DFT results

Task: estimate the TPSS result for HfSnSSe₃ [P3m1, No. 156] (+1% biaxial strain in the (0001) plane).
Answer: effective mass of electrons 0.40 m_e

Task: estimate the PBE result for Al₃SbAs₂ [P3m1, No. 156] (on the lattice of Ga3SbAs2).
Answer: effective mass of electrons 0.09 m_e

Task: estimate the PBE+D3(BJ) result for ordered In₀.₇₅Ga₀.₂₅Se [P3m1, No. 156] (+2% biaxial strain in the (10-10) plane).
Answer: effective mass of electrons 0.08 m_e

Q: What does PBEsol give for TiO₂ [Fd3̄m, No. 227] (-2.4% biaxial strain in the (001) plane)?
A: The effective mass of electrons is 0.91 m_e.
Measurements on unstrained TiO2 (anatase, I41/amd) find an electron mass of 1 m_e (single crystal).

Task: estimate the PBEsol result for HgCd₂S₂Se [Imm2, No. 44] (remark: doubtful: the gap is so narrow that the bands may be inverted).
Answer: effective mass of electrons 0.03 m_e

Q: What does GLLB-SC give for ordered In₀.₂₅Ga₀.₇₅Se [Cm, No. 8] (-1.6% biaxial strain in the (100) plane)?
A: The effective mass of electrons is 0.15 m_e.

Task: estimate the PBE result for LiBaB₃S₆ [Cc, No. 9] (+3% biaxial strain in the (001) plane) (remark: doubtful).
Answer: effective mass of electrons 1.68 m_e

Q: What does WC give for ordered Ba₀.₅Sr₀.₅F₂ [P4/nmm, No. 129]?
A: The effective mass of electrons is 0.51 m_e.